Calculated properties

- C24H28Co2 (#2): r²SCAN+rVV10 elastic stiffness constant C45 0.4 GPa, elastic stiffness constant C46 0.9 GPa, elastic stiffness constant C56 0.4 GPa
- SrPd2F8 (C2/m): DFT-r2SCAN elastic stiffness constant C46 8.0 GPa
- Y3As2P (#164): DFT-r2SCAN elastic stiffness constant C11 159 GPa, elastic stiffness constant C12 40.6 GPa, elastic stiffness constant C13 52.8 GPa, elastic stiffness constant C33 147 GPa, elastic stiffness constant C44 71.4 GPa, elastic stiffness constant C14 17.0 GPa
- NbVTe4 (#10): r²SCAN+rVV10 elastic stiffness constant C46 -0.5 GPa
- Ba2CaRuO6 (#225): DFT-r2SCAN elastic stiffness constant C11 223 GPa, elastic stiffness constant C12 72.2 GPa, elastic stiffness constant C44 51.7 GPa
- LaPdCuAl (#160): DFT-r2SCAN elastic stiffness constant C11 142 GPa, elastic stiffness constant C12 59.5 GPa, elastic stiffness constant C13 56.2 GPa, elastic stiffness constant C33 106 GPa, elastic stiffness constant C44 19.5 GPa, elastic stiffness constant C14 -5.0 GPa
- CaYS2 (#123): DFT-r2SCAN elastic stiffness constant C11 147 GPa, elastic stiffness constant C12 73.0 GPa, elastic stiffness constant C13 23.9 GPa, elastic stiffness constant C33 193 GPa, elastic stiffness constant C44 40.1 GPa, elastic stiffness constant C66 86.3 GPa
- InB3O6 (#5): DFT-r2SCAN elastic stiffness constant C11 124 GPa, elastic stiffness constant C12 99.7 GPa, elastic stiffness constant C13 85.1 GPa, elastic stiffness constant C22 99.3 GPa, elastic stiffness constant C23 73.2 GPa, elastic stiffness constant C33 245 GPa
- NbAuGaAl (#47): DFT-r2SCAN elastic stiffness constant C11 232 GPa, elastic stiffness constant C12 111 GPa, elastic stiffness constant C13 101 GPa, elastic stiffness constant C22 243 GPa, elastic stiffness constant C23 131 GPa, elastic stiffness constant C33 232 GPa
- C11H15N3O5 (#2): r²SCAN+rVV10 elastic stiffness constant C44 5.6 GPa, elastic stiffness constant C55 7.1 GPa, elastic stiffness constant C66 5.0 GPa, elastic stiffness constant C14 1.1 GPa, elastic stiffness constant C15 -2.9 GPa, elastic stiffness constant C16 -1.7 GPa
- Mn2GeO4 (Pnma): r²SCAN+U elastic stiffness constant C44 43.2 GPa, elastic stiffness constant C55 49.5 GPa, elastic stiffness constant C66 34.9 GPa
- AgAsO3 (#148): DFT-r2SCAN elastic stiffness constant C11 258 GPa, elastic stiffness constant C12 113 GPa, elastic stiffness constant C13 66.4 GPa, elastic stiffness constant C33 179 GPa, elastic stiffness constant C44 8.6 GPa, elastic stiffness constant C14 8.7 GPa